Simulation summary

1. Cu$_5$Ti (space group F$\bar{4}$3m), +0.5% uniaxial strain along [110]: r²SCAN+D3(BJ) volume 12.2 Å³/atom
2. barium metasilicate (space group P2$_1$2$_1$2$_1$), -3.6% biaxial strain in the (100) plane: r2SCAN longest distance from Si to its first shell of neighbours 1.673 Å, strain normal to the (100) plane 2.315 %
3. GeSeTe, sheet: HSE06 (remark: doubtful) work function 5.44 eV
4. Sn$_6$CuPd (space group R$\bar{3}$): MACE-MPA-0 (machine-learned potential) bulk modulus 51 GPa